DFT results

Compound  Space group  Functional  Elastic Debye temperature [K]
MgCd$_{2}$ZnS$_{3}$Te  Pm  LDA  218.6
ZrTiCoPd  P4mm  PBEsol  309.4
LaZrCu  Cmcm  PBEsol  216.6
Ag$_{2}$ZnBr$_{4}$  P$\bar{4}$2m  r²SCAN  100.9
Hf$_{5}$TaRu$_{6}$  Immm  PBEsol  345.0
Cs$_{5}$AuBr$_{4}$  I4/mmm  PBEsol  105.0
Ca4MgTe5  Immm  SevenNet-0 (machine-learned potential)  228.6
CoPd$_{7}$Pt  Imm2  EAM (force field)  300.7
MgInVCl6  P312  PBEsol  203.4
VGeO$_{4}$  I4$_{1}$md  r²SCAN  792.7
Fe2RhAu5Al4  I4/mmm  MACE-MPA-0 (machine-learned potential)  173.0
SrScAgTe$_{3}$  Cmcm  PET-OMAD-S (machine-learned potential)  183.8
Mo$_{5}$Al  C2/m  PBEsol  462.4
TiNbWAl  P4mm  PBEsol  381.6
Y$_{2}$Al$_{3}$S$_{6}$  C2  PET-MAD-S 1.6 (machine-learned potential)  344.9
Ir$_{12}$Co$_{2}$Ni  I4/m  PET-OMat-S (machine-learned potential)  411.8
La$_{3}$GeS$_{2}$  Immm  PBEsol  299.3
Pd3Au5  Cmmm  PET-OMAD-S (machine-learned potential)  199.6
Cd$_{3}$Hg$_{2}$S$_{5}$  Imm2  PET-MAD-S 1.6 (machine-learned potential)  171.8
YSc2InN4  P2/m  PBEsol  658.4
YScN$_{2}$  Pmmm  r²SCAN  730.3
Al$_{2}$SbP  P$\bar{4}$m2  HSE06  387.6
WNi$_{6}$Cu$_{5}$  Cmmm  SevenNet-l3i5 (machine-learned potential)  357.0
zinc tantalate (ZnTa$_{2}$O$_{6}$)  C2  PET-OMat-S (machine-learned potential)  367.8